Calculated properties

Compound	Space group	Theory	Result
(As2H4)(H2S)6(As4S4)4	P-1	DD-RSH-CAM with spin-orbit coupling	theoretical band-gap energy 3.55 eV
monoclinic VBO4	P2_1/c, No. 14	DFT-r2SCAN	volume 13.3 Å³ per atom
cubic RbAgGeF6	F-43m, No. 216	DFT-HSE06	theoretical Eg^dir 4.76 eV; theoretical band-gap energy (incl. SOC) 4.68 eV; ρ_calc 3.98 g/cm3; decomposition energy (negative if stable) 20 meV/atom
orthorhombic InAsO4	Pnma, No. 62	an optimally tuned hybrid (PBE-based)	short-range HFX fraction αSR (tuned) 28.6 %; quadratic spread of the Wannier function used to tune the functional 0.95 Å²